amorphous InGaZnO4 (cooled at 3 K/ps), Zn atom (bonded to 4 O; to 5 O without the defect; 2.45 Å from the defect) at interstitial H (charge -1; as H on metal; nearest metals In at 1.7 Å, Zn at 2.5 Å, Ga at 2.7 Å, Ga at 2.7 Å and Ga at 3.6 Å) | r2SCAN (remark: not checked against measurements; a learned potential made the glass; usually not the lowest form at this charge; includes a lasting rearrangement of the glass; without the cell's charged background, about 0.2 eV higher per unit of positive charge; with the core hole its sign may differ) | initial-state Zn 1s binding-energy shift (relative to its element's mean in the defect-free film) 0.08 eV | initial-state Zn 1s binding-energy shift (relative to the same atom without the defect) 0.26 eV
isolated slab with 6 metal-atom layers built from bulk P21/c ZrO2 in the (-101) orientation, zero adsorbate coverage | r²SCAN on r²SCAN+rVV10 geometries (remark: not checked against measurements) | surface energy (mean of both faces) 1.42 J/m² | energy relative to the bulk monoclinic (P21/c) phase 521.0 meV per cation | magnitude of the difference between its faces' vacuum levels 0.00 eV
F on O's site in amorphous Ga2O3, at an O site originally bonded to Ga at 1.82 Å, Ga at 1.87 Å, Ga at 2.16 Å | HSE06 (relaxed in HSE06) (remark: a learned potential made the glass; not checked against measurements; one site in one model) | transition level below conduction band (+1/-1) 0.02 eV
isolated As⁰–Re⁰ atom pair, lowest-energy electronic solution found, head-on encounter, energy as E_CM | scalar-relativistic Hartree-Fock (remark: not checked against measurements; lacks spin-orbit coupling, which matters here) | distance of closest approach (at 1 eV) 2.089 Å | distance of closest approach (at 3 eV) 1.917 Å | distance of closest approach (at 10 eV) 1.679 Å | distance of closest approach (at 30 eV) 1.439 Å | distance of closest approach (at 100 eV) 1.155 Å | distance of closest approach (at 300 eV) 0.906 Å
amorphous SiO2 with 4.1×10¹⁴ OH/cm², reaction O-H* + Ru(PhEt)(Et-chd) → O-Ru(PhEt)(Et-chd·H)* (Ru(PhEt)(Et-chd) = (1-ethyl-1,4-cyclohexadiene)(ethylbenzene)ruthenium) at a full inhibitor layer of bis(dimethylamino)dimethylsilane (bound by SiMe2(NMe2)2 + H* → SiC4H12N* + C2H7N; 2.1 per nm²), less one molecule per cell,, surface cell area 1.45 nm², p = 10 Pa | transition-state theory on HSE06-D3(BJ)//r²SCAN+rVV10 (remark: not checked against measurements; a spectator ligand has slipped on or left its metal; one patch of a glass that a learned potential made; the product can fall back, so it assumes a further step that takes 1 s; the reference layer relaxed to a lower form; the slab has a lower form; with estimated vibrations) | log10 of the net rate per site in s⁻¹, ignoring competing reactions (150 °C) -18.3 | log10 of the net rate per site in s⁻¹, ignoring competing reactions (250 °C) -18.0 | log10 of the net rate per site in s⁻¹, ignoring competing reactions (350 °C) -17.7
clean (110) surface of molybdenum, C atom (bonded to 2 H, N and C; one of 3 alike) of intact adsorbed NEt3, 0.89 nm⁻² coverage | r²SCAN ΔSCF on r²SCAN+rVV10 geometries (remark: its lab check passed, but had no case like this) | core-level C 1s binding energy (from the Fermi level, calibrated to one measured line) 285.83 eV
wurtzite AlN with 12.5% Ca and 12.5% Sn on the cation sublattice, cell and ions relaxed to zero stress, one Al36Ca6Sn6N48 SQS cell, single ferroelectric domain | r2SCAN (remark: not checked against measurements) | piezoelectric constant e33 1.46 C/m² | piezoelectric constant e31 -0.59 C/m² | piezoelectric constant e15 -0.34 C/m² | piezoelectric constant e31,f of a clamped film -1.12 C/m²
one germanium atom incorporated on the rhodium sublattice of RhAl at 2.3 Å below the Al/Rh-terminated (110) face | RPBE on rescaled rev-vdW-DF2 geometries (remark: the same calculation in rev-vdW-DF2 missed its lab check on pure metals; metastable, as a structure with a displaced host atom lies lower) | substitution energy (Ge taken from solid Ge, Rh returned to solid Rh) 2.82 eV | segregation energy (from the like site 4.3 Å deep, negative if this site is favored) -0.78 eV